DFT results

When Co3Ru (P-6m2) (300 K) is calculated with r2SCAN, the cubic force at classical thermal amplitudes (% of harmonic) is 17, the four-phonon share of heat-carrying phonon scattering in per cent is 13 and the wave-like tunneling share of κ_L in percent is 2. When BaLa2Se4 (I-42d) (at 300 K) is calculated with r²SCAN+rVV10, the cubic force at classical thermal amplitudes (% of harmonic) is 16, the four-phonon share of heat-carrying phonon scattering in per cent is 6 and the wave-like tunneling share of κ_L in percent is 14. When ν-DyBO3 (P-1) (300 K) is calculated with r2SCAN, the cubic force at classical thermal amplitudes (% of harmonic) is 13, the four-phonon share of heat-carrying phonon scattering in per cent is 8 and the wave-like tunneling share of κ_L in percent is 12. We ran r²SCAN+U on NiCrO4 (Cmcm) (600 K) and found that its cubic force at classical thermal amplitudes (% of harmonic) is 20, its four-phonon share of heat-carrying phonon scattering in per cent is 10 and its wave-like tunneling share of κ_L in percent is 6. We ran r²SCAN+U on MgVO3 (Cmcm) (600 K) and found that its cubic force at classical thermal amplitudes (% of harmonic) is 21, its four-phonon share of heat-carrying phonon scattering in per cent is 33 and its wave-like tunneling share of κ_L in percent is 10. We ran r2SCAN on HfF4 (C2/c) (at 300 K) and found that its cubic force at classical thermal amplitudes (% of harmonic) is 14, its four-phonon share of heat-carrying phonon scattering in per cent is 9 and its wave-like tunneling share of κ_L in percent is 27. We ran r²SCAN+U+rVV10 on NiO2 (P63mc) (300 K) and found that its cubic force at classical thermal amplitudes (% of harmonic) is 11, its four-phonon share of heat-carrying phonon scattering in per cent is 4 and its wave-like tunneling share of κ_L in percent is 0.00. We ran r²SCAN+rVV10 on ZrSnO3 (R-3) (300 K) and found that its cubic force at classical thermal amplitudes (% of harmonic) is 16, its four-phonon share of heat-carrying phonon scattering in per cent is 5 and its wave-like tunneling share of κ_L in percent is 2.